First-principles data

vdW-DF2 predicts that hexagonal Mn3Ni [P63/mmc] (remark: doubtful: it includes the strain energy of another functional's geometry) has a formation energy of 0.0 eV/atom.
PET-OMat-S (machine-learned potential) gives Mg3La2YAg3 [Amm2] a formation energy of -0.3 eV/atom.